Rb2SbSeCl5 (I4mm) / HSE06 / ΔH_f -1.23 eV/atom
MgCu5 (P-62m) / MACE-MPA-0 (machine-learned potential) / ΔH_f -0.03 eV/atom
Ta2NiF12 (P-1) / r2SCAN+rVV10 / ΔH_f -3.27 eV/atom
In2ScN3 (P3m1) / PET-OMat-S (machine-learned potential) / ΔH_f -0.54 eV/atom
HgAg3Se2 (R32) / r2SCAN / ΔH_f -0.04 eV/atom
Pb4Rh6NbTi (Cmmm) / optB88-vdW (remark: doubtful: it includes the strain energy of another functional's geometry) / ΔH_f -0.02 eV/atom
CuNbMo14 (Cmmm) / MACE-MPA-0 (machine-learned potential) / ΔH_f 0.05 eV/atom
Mo2PbAg2O8 (R-3m) / revTPSS (remark: doubtful: it includes the strain energy of another functional's geometry) / ΔH_f -1.31 eV/atom
Al5GaInSb7 (R3m) / r2SCAN / ΔH_f -0.25 eV/atom
Zn3NiTi8 (P4/mmm) / r2SCAN / ΔH_f -0.22 eV/atom
Pb2GeS3 (Amm2) / PBEsol / ΔH_f -0.43 eV/atom
HfVCoSi2 (I-4m2) / PBEsol / ΔH_f -0.03 eV/atom
PbSnIn2Ag8Sb4 (Cmmm) / r2SCAN+SOC / ΔH_f 0.17 eV/atom
ScNdAs (I4/mmm) / r2SCAN (remark: doubtful: the cell isn't fully relaxed) / ΔH_f -1.24 eV/atom
Pb3HgTe4 (P4/mmm) / SCAN / ΔH_f -0.27 eV/atom
In3O (R-3c) / MACE-MPA-0 (machine-learned potential) / ΔH_f -0.42 eV/atom
Al4NiMoRu2 (P4mm) / LAK (remark: doubtful: it includes the strain energy of another functional's geometry) / ΔH_f -0.56 eV/atom
AlSiGe2C3N (Pm) / r2SCAN+D3(BJ)-ATM / ΔH_f -0.24 eV/atom
Al3Cu5Ni4 (P3m1) / HSE06 / ΔH_f -0.27 eV/atom
Zr2GeSbTe2 (P-4m2) / rSCAN (remark: doubtful: it includes the strain energy of another functional's geometry) / ΔH_f -0.82 eV/atom
BiKSe2 (P4/mbm) / MS1 / ΔH_f -0.48 eV/atom
Bi2TeI (R-3m) / LDA / ΔH_f -0.37 eV/atom
Ti6TaZr (Amm2) / MACE-MPA-0 (machine-learned potential) / ΔH_f 0.05 eV/atom
CuAg4Ir3 (P2/m) / SevenNet-0 (machine-learned potential) / ΔH_f 0.40 eV/atom
Al2IBr (C2/m) / rev-vdW-DF2 / ΔH_f -0.60 eV/atom
Ni5V (C2/m) / GAM / ΔH_f -0.10 eV/atom
SnCrCs4Br12 (R-3m) / r2SCAN+rVV10 (remark: doubtful: it includes the strain energy of another functional's geometry) / ΔH_f -1.63 eV/atom
TiSc4AsTe2 (P2/m) / PBEsol (remark: not the ground state) / ΔH_f -0.65 eV/atom
PbMg3H2 (Cmcm) / SevenNet-l3i5 (machine-learned potential) (remark: doubtful: it relaxed to a cell whose proportions differ from the given one's by over 8%) / ΔH_f -0.09 eV/atom
Ru6WTa5 (Immm) / r2SCAN+rVV10 / ΔH_f -0.37 eV/atom
Zn2CdMgTe4 (I-4m2) / PBEsol / ΔH_f -0.33 eV/atom
Ga3TiZr2 (P4/mmm) / HSE06 / ΔH_f -0.44 eV/atom